The initial uptake of SiH3Cl with no inhibitor on bare Si(100), with buckled dimers (p(2×2)) versus methylated amorphous SiO2 (a model of SiOCH), with 2.8 Si-CH3 and 1.4 OH per nm² (precursor partial pressure 10 Pa) was studied in transition-state theory on HSE06-D3(BJ)//r2SCAN+rVV10 (no better than guessing on published processes) (remark: r2SCAN+rVV10 missed its lab check on sticking probabilities; first steps on ideal surfaces, not a film's selectivity; one patch of a glass that a learned potential made; the slab may have a lower form; this approach missed its lab check on selectivity), where its base-10 logarithm of the relative uptake rate on bare silicon versus SiOCH at 400 °C equals 7.6, its base-10 logarithm of the relative uptake rate on bare silicon versus SiOCH at 500 °C equals 6.6 and its base-10 logarithm of the relative uptake rate on bare silicon versus SiOCH at 600 °C equals 5.4.